Computed values

According to r2SCAN+rVV10, LiCmTe₂ (space group R-3m) has an effective mass of holes in the a–b plane of 1.5 mₑ and a c-axis hole mass m_h,c of 0.34 mₑ.
At the r2SCAN+rVV10 level, C₅H₄ClNO₃S (space group P2₁/c) shows an effective mass of holes at 2° to the a-axis of 10 mₑ.
According to r2SCAN+rVV10, NbK₇P₄ (space group Pmn2₁) has an effective mass of holes in the a direction of 2.8 mₑ, an effective hole mass parallel to b of 7.0 mₑ and a c-axis hole mass m_h,c of 16 mₑ.
At the r²SCAN level, monoclinic zinc orthoborate shows an effective hole mass parallel to b of 2.3 mₑ and a c-axis hole mass m_h,c of 4.0 mₑ.
According to r2SCAN+rVV10, C₄H₅ON₂I (space group P-1) has a hole effective mass at 22° from the c axis of 2.1 mₑ, an effective mass of holes at 24° to the a-axis of 2.8 mₑ and a hole effective mass at 33° from the normal to the ac plane of 5.8 mₑ.
At the r2SCAN+rVV10 level, thallium fluoride (space group P4/nmm) shows an effective mass of holes in the a–b plane of 2.4 mₑ and a c-axis hole mass m_h,c of 1.6 mₑ.
According to r2SCAN+rVV10, C₁₅H₁₃Cl₂N₅Zn (space group C2/c) has a hole effective mass m_h* at 9° from the (001) normal of 3.4 mₑ, an effective hole mass parallel to b of 6.9 mₑ and an effective mass of holes at 9° to the a-axis of 28 mₑ.
At the r2SCAN+rVV10 level, MnYKS₃ (space group Cmcm) shows an effective hole mass parallel to b of 1.9 mₑ, a c-axis hole mass m_h,c of 4.3 mₑ and an effective mass of holes in the a direction of 5.4 mₑ.
At the r²SCAN level, Sr2YbRuO6 (space group P21/c) shows a hole effective mass m_h* at 10° from the (001) normal of 8.3 mₑ, an effective mass of holes at 10° to the a-axis of 21 mₑ and an effective hole mass parallel to b of 22 mₑ.
At the r2SCAN+rVV10 level, PaTlCl₆ (space group C2/m) shows an effective hole mass parallel to b of 1.2 mₑ, an effective mass of holes at an angle of 13° to [10−1] of 1.6 mₑ and an effective mass of holes at an angle of 2° to [101] of 3.4 mₑ.
According to r2SCAN+rVV10, URbTeSe (space group R3m) has an effective mass of holes in the a–b plane of 1.2 mₑ.
According to r2SCAN+U+rVV10, ScMnTlBr₆ (space group P-31c) has an effective mass of holes in the a–b plane of 1.7 mₑ and a c-axis hole mass m_h,c of 2.2 mₑ.
At the r2SCAN+U level, V₂P₃O₁₂ (space group P-1) shows an effective mass of holes at an angle of 14° to [1−10] of 16 mₑ and an effective mass of holes at an angle of 15° to [01−1] of 32 mₑ.
At the r2SCAN+rVV10 level, TaNaBr₆ (space group R-3) shows an effective mass of holes in the a–b plane of 3.9 mₑ and a c-axis hole mass m_h,c of 1.4 mₑ.
According to r2SCAN+rVV10, Al₂TlRbBr₈ (space group R-3) has an effective mass of holes in the a–b plane of 2.1 mₑ and a c-axis hole mass m_h,c of 7.2 mₑ.
At the r2SCAN+rVV10 level, C5H6N2OSe (space group P21/c) shows an effective hole mass parallel to b of 1.3 mₑ, a hole effective mass m_h* at 12° from the (001) normal of 2.3 mₑ and an effective mass of holes at 12° to the a-axis of 4.7 mₑ.